Simulation summary

Compound  Symmetry  Case  Functional  Remark  Work function Φ [eV]
WReS₂Te₂  Pm  sheet, 2 monolayers  PBE+D3(BJ)  doubtful  3.80
ordered PtGe₀.₅Si₀.₅ (100) surface  Pmn2₁  7.3 Å thick layer  GGA-PBEsol  -  4.81
TiMoSi₂ (010) surface  P-6m2  5.8 Å thick layer  GGA-PBEsol  -  3.78
VCoSi (010) surface  Pnma  7.0 Å thick layer  r²SCAN  -  4.79
Ru₂Al₃ (001) surface  I4/mmm  14.3 Å thick layer  GGA-PBE  -  3.30
ordered W₀.₅Mo₀.₅N (11-20) surface  P3m1  8.8 Å thick layer  GGA-PBEsol  -  4.36
Ti₂OS₂ (11-20) surface  P-6m2  10.0 Å thick layer  GGA-PBEsol  -  4.54
Na₂Au (101) surface  I4/mcm  8.7 Å thick layer  r2SCAN+SOC  -  2.73